Ca₂BaSb₂ (space group P3̄m1, No. 164); r²SCAN+rVV10 shifted to the HSE06 gap; refractive index at 589 nm (E ⊥ c): 3.35; n (E ∥ c, λ = 589 nm): 3.19
Ca₂AsH (space group P4/nmm, No. 129); r²SCAN shifted to the HSE06 gap; refractive index at 589 nm (E ⊥ c): 3.18; n (E ∥ c, λ = 589 nm): 3.06
Ca2Fe3Sb(PO4)6 (space group R3); r²SCAN+U shifted to the HSE06 gap; refractive index at 589 nm (E ⊥ c): 1.73; n (E ∥ c, λ = 589 nm): 1.75
CaZrO3 (space group I4/mcm); r²SCAN shifted to the HSE06 gap; refractive index at 589 nm (E ⊥ c): 2.01; n (E ∥ c, λ = 589 nm): 2.04; vs measured: CaZrO3 (orthorhombic perovskite, Pnma): refractive index 2.05 (at 589 nm, least principal value)
Tl₃B₃S₁₀ (space group P1̄, No. 2); r²SCAN shifted to the HSE06 gap; n(589 nm) at 50° from c: 2.49; refractive index at 589 nm in a direction 21° from the a axis: 2.51; n(589 nm) at 40° from c: 2.73
C9H8ClCoN3O3 (space group Cc); r²SCAN+rVV10 shifted to the HSE06 gap; n(589 nm) at 10° from c: 1.55; refractive index at 589 nm in a direction 18° from the a axis: 1.83; RI at 589 nm (along b): 1.92
TlAg2AsO4 (space group I-42m); r²SCAN shifted to the HSE06 gap; refractive index at 589 nm (E ⊥ c): 2.19; n (E ∥ c, λ = 589 nm): 2.15
ZrCuLa₂O₆ (space group P2₁/m, No. 11); r²SCAN shifted to the HSE06 gap; refractive index n for 589 nm light polarised normal to (001): 2.05; a-axis refractive index at 589 nm: 2.25; RI at 589 nm (along b): 2.26
FeMgSi₂O₆ (space group C2/c, No. 15); r²SCAN+U shifted to the HSE06 gap; RI at 589 nm (along b): 1.70; n(589 nm) at 23° from c: 1.70; refractive index at 589 nm in a direction 45° from the a axis: 1.71; vs measured: FeMgSi2O6 (phase not stated): refractive index 1.737 (at 589 nm, greatest principal value)
C₁₆H₂₀FeN₁₄S₂ (space group P1̄, No. 2); r²SCAN+rVV10 shifted to the HSE06 gap; 589 nm refractive index along an indicatrix axis inclined at 30° to b: 1.71; refractive index at 589 nm in a direction 41° from the a axis: 1.75; n(589 nm) at 23° from c: 1.99
Fr₂PCl₅ (space group I4mm, No. 107); r²SCAN+rVV10 shifted to the HSE06 gap; refractive index at 589 nm (E ⊥ c): 1.95; n (E ∥ c, λ = 589 nm): 1.74
BaVO3 (space group C2221); r²SCAN+U shifted to the HSE06 gap; a-axis refractive index at 589 nm: 2.64; RI at 589 nm (along b): 2.70; n (E ∥ c, λ = 589 nm): 2.76
C10H11BrO (space group P21); r²SCAN+rVV10 shifted to the HSE06 gap; n(589 nm) at 13° from c: 1.76; RI at 589 nm (along b): 1.79; refractive index at 589 nm in a direction 25° from the a axis: 1.83
Ba₄GeP₄ (space group P4₂/nmc, No. 137); r²SCAN+rVV10 shifted to the HSE06 gap; refractive index at 589 nm (E ⊥ c): 3.21; n (E ∥ c, λ = 589 nm): 3.36
BaZnF4 (space group I4/mcm); r²SCAN shifted to the HSE06 gap; refractive index at 589 nm (E ⊥ c): 1.49; n (E ∥ c, λ = 589 nm): 1.50; vs measured: BaZnF4 (Cmc21): refractive index 1.5215 (single crystal, greatest principal value, along c axis (A21am setting)), refractive index 1.517 (at 530 nm, along c)
MgRb₃Ge₂Br₉ (space group P3̄m1, No. 164); r²SCAN+rVV10 shifted to the HSE06 gap; refractive index at 589 nm (E ⊥ c): 2.32; n (E ∥ c, λ = 589 nm): 2.33